Calculated properties

## Cu3PSe4 [P-43m], -1% biaxial strain in the (001) plane
DFT-r2SCAN results
DOS within ~0.2 eV of E_F: 0.313 states/eV per atom
strain energy E_s: 0.947 meV per atom
half-trace of the in-plane stress tensor (compression negative): -0.771 GPa

## ordered In0.5Al0.5Ge [P4/mmm]
WC results
remark: doubtful
DOS within ~0.2 eV of E_F: 0.394 states/eV per atom
⟨v_F⟩: 10.35 10⁵ m/s

## NiPSe [P3m1]
r2SCAN+rVV10 results
DOS within ~0.2 eV of E_F: 0.364 states/eV per atom
⟨v_F⟩: 6.903 10⁵ m/s

## Ta2Pd [Fmmm]
DFT-HSE06 results
DOS within ~0.2 eV of E_F: 0.682 states/eV per atom
⟨v_F⟩: 5.093 10⁵ m/s
isotropic shear modulus μ (Hill approximation): 58.26 GPa
Young's modulus E in the Hill approximation: 160.1 GPa
Poisson's ratio (Hill): 0.374
longitudinal sound velocity v_l (polycrystalline): 4.321 km/s

## BaHfAs2 [R-3m]
SCAN results
DOS within ~0.2 eV of E_F: 0.134 states/eV per atom

## YZnGa [P63mc], at 4 GPa
DFT-HSE06 results
DOS within ~0.2 eV of E_F: 0.105 states/eV per atom

## TiPdCoGa [F-43m]
DFT-HSE06 results
DOS within ~0.2 eV of E_F: 0.200 states/eV per atom
spin polarisation of the electronic states near the Fermi level: 58.55 %
largest atomic spin magnetic moment: 1.878 Bohr magnetons

## ScAu4Sn [P6/mmm], constrained to the YAu4Sn lattice
r2SCAN+SOC results
DOS within ~0.2 eV of E_F: 0.436 states/eV per atom

## AuZnGe [F-43m]
AM05 results
DOS within ~0.2 eV of E_F: 0.285 states/eV per atom
⟨v_F⟩: 10.66 10⁵ m/s
isotropic shear modulus μ (Hill approximation): 15.39 GPa
Young's modulus E in the Hill approximation: 43.88 GPa
C11: 109.6 GPa
C12: 93.20 GPa

## δ′-NbN [P63/mmc], -1.6% uniaxial strain along [0001]
DFT (LDA) results
DOS within ~0.2 eV of E_F: 0.210 states/eV per atom
⟨v_F⟩: 5.135 10⁵ m/s
strain energy E_s: 5.191 meV per atom
uniaxial stress σ (positive in tension): -9.757 GPa

## AuGa [P21/m]
DFT-HSE06 results
DOS within ~0.2 eV of E_F: 0.245 states/eV per atom
⟨v_F⟩: 9.825 10⁵ m/s

## NiCo3 [Pmmm]
BLYP results
DOS within ~0.2 eV of E_F: 1.162 states/eV per atom
⟨v_F⟩: 2.755 10⁵ m/s
spin polarisation of the electronic states near the Fermi level: -75.79 %
largest atomic spin magnetic moment: 1.629 Bohr magnetons

## Y4ZrAl5 [P4/mmm]
AM05 results
DOS within ~0.2 eV of E_F: 0.580 states/eV per atom

## PdWP2 [P63/mmc], constrained to the NiWP2 lattice
SOGGA results
DOS within ~0.2 eV of E_F: 0.232 states/eV per atom

## TiCrNiAl [F-43m], uniaxial strain ∥ [001]: +2.4%, transverse dimensions constant
AM05 results
DOS within ~0.2 eV of E_F: 1.529 states/eV per atom
⟨v_F⟩: 1.238 10⁵ m/s
spin polarisation of the electronic states near the Fermi level: -74.18 %
largest atomic spin magnetic moment: 1.081 Bohr magnetons
strain energy E_s: 4.321 meV per atom
uniaxial stress σ (positive in tension): 4.400 GPa

## AuSnBi [F-43m]
DFT (LDA) results
remark: doubtful
DOS within ~0.2 eV of E_F: 0.366 states/eV per atom

## CdTlSbTe [R3m]
SCAN results
DOS within ~0.2 eV of E_F: 0.050 states/eV per atom

## Hf2Ta2CN3 [P4mm]
revTPSS results
DOS within ~0.2 eV of E_F: 0.318 states/eV per atom

## niobium(II) sulfide (NbS) [Pm-3m]
optB88-vdW results
DOS within ~0.2 eV of E_F: 0.544 states/eV per atom

## ZrRhCoAl [F-43m]
DFT-PBEsol results
remark: not the ground state
DOS within ~0.2 eV of E_F: 0.569 states/eV per atom
⟨v_F⟩: 3.181 10⁵ m/s
spin polarisation of the electronic states near the Fermi level: 25.58 %
isotropic shear modulus μ (Hill approximation): 63.12 GPa
Young's modulus E in the Hill approximation: 169.5 GPa
C11: 234.6 GPa

## Sr4Cd [Pm-3m]
DFT-r2SCAN results
DOS within ~0.2 eV of E_F: 1.532 states/eV per atom
directionally averaged bare plasma frequency: 3.112 eV
mean ρ_0 × λ over crystal directions: 19.52 10⁻¹⁶ Ω m²

## ZnPtAs [F-43m], constrained to the MgPtAs lattice
DFT-r2SCAN results
DOS within ~0.2 eV of E_F: 0.388 states/eV per atom
⟨v_F⟩: 7.744 10⁵ m/s
directionally averaged bare plasma frequency: 5.987 eV
mean ρ_0 × λ over crystal directions: 11.48 10⁻¹⁶ Ω m²

## As2Te2Se [P21/m]
DFT (LDA) results
remark: doubtful
DOS within ~0.2 eV of E_F: 0.314 states/eV per atom

## Ta5Mo3 [P4/mmm]
DFT-PBEsol results
DOS within ~0.2 eV of E_F: 0.871 states/eV per atom
isotropic shear modulus μ (Hill approximation): 65.58 GPa
Young's modulus E in the Hill approximation: 180.0 GPa
C11: 376.4 GPa
C12: 166.1 GPa
C13: 166.7 GPa

## CaPtPb2O6 [Cmmm]
DFT (LDA) results
remark: doubtful: the average over energy may be far from the value at the Fermi level itself, and can even change the other way
DOS within ~0.2 eV of E_F: 0.308 states/eV per atom

## Cu3AsSe4 [P-43m]
DFT-HSE06 results
DOS within ~0.2 eV of E_F: 0.179 states/eV per atom

## Cd8Al [I4/mmm]
DFT-HSE06 results
DOS within ~0.2 eV of E_F: 0.297 states/eV per atom

## ruthenia (RuO2) [P42/mnm], uniaxial strain ∥ [100]: +1.5%, transverse dimensions constant
HSE12s results
DOS within ~0.2 eV of E_F: 0.128 states/eV per atom
strain energy E_s: 2.720 meV per atom
uniaxial stress σ (positive in tension): 5.738 GPa

## RuCuAl4 [P3m1]
WC results
DOS within ~0.2 eV of E_F: 0.552 states/eV per atom

## Ta4V2C3 [P3m1]
rev-vdW-DF2 results
DOS within ~0.2 eV of E_F: 0.339 states/eV per atom

## Rh3Pd [I4/mmm]
BEEF-vdW results
DOS within ~0.2 eV of E_F: 1.721 states/eV per atom
⟨v_F⟩: 3.121 10⁵ m/s
directionally averaged bare plasma frequency: 6.497 eV
ab-plane unscreened plasma frequency: 6.922 eV
ħω_p,c: 5.549 eV
mean ρ_0 × λ over crystal directions: 4.863 10⁻¹⁶ Ω m²

## TiV2WN4 [P3m1], constrained to the TiTa2WN4 lattice
DFT-r2SCAN results
DOS within ~0.2 eV of E_F: 0.290 states/eV per atom